normal spinel magnesium aluminium oxide, B_i center; HSE06 (remark: a lower state may be missing; this method missed its lab check); most positive stable charge 3 e
magnesium monoxide, Pd_i center; DD-RSH-CAM (remark: a lower state may be missing; this method missed its lab check); most positive stable charge 3 e
red copper oxide (space group Pn-3m, No. 224), C_O center; HSE06 (remark: a charge may not be stable); most positive stable charge 1 e
zincblende cadmium monosulfide, Ga_Cd center; r2SCAN with HSE06 band edges (remark: a further charge may be stable; this method missed its lab check); most positive stable charge 1 e; lowest stable charge state q 0.00 e
zinc-blende GeSi (space group F-43m), interstitial Mg; DD-RSH-CAM (remark: a lower state may be missing; a further charge may be stable; this method missed its lab check); most positive stable charge 2 e; lowest stable charge state q 0.00 e
B4C (space group Cm), interstitial Fe; HSE06 (remark: a lower state may be missing; this method missed its lab check); most positive stable charge 2 e
fluorite calcium difluoride, Cl_F center; HSE06 (remark: a further charge may be stable; the carriers may be the host's own; a charge may not be stable); most positive stable charge 4 e
zinc-blende GaP (space group F-43m), Ge on P's site; HSE06 (remark: a charge may not be stable; not checked against measurements); most positive stable charge 1 e
ordered Hf0.5Zr0.5O2 (space group P21, No. 4), Cu_i center, alloy with ordered site occupancies; r2SCAN with HSE06 band edges (remark: a lower state may be missing; the carriers may be the host's own; a further charge may be stable); most positive stable charge 3 e; lowest stable charge state q -1 e
α-quartz germanium(IV) oxide, Mg_i center; r2SCAN with HSE06 band edges (remark: a further charge may be stable; a lower state may be missing); most positive stable charge 2 e; lowest stable charge state q 0.00 e
zinc-blende AlAs (space group F-43m), Bi on Al's site; HSE06; most positive stable charge 2 e; lowest stable charge state q 0.00 e
CuAu-I Ga0.5Al0.5As, Au_Al center, alloy with ordered site occupancies; r2SCAN with HSE06 band edges (remark: a further charge may be stable); most positive stable charge 0.00 e; lowest stable charge state q -2 e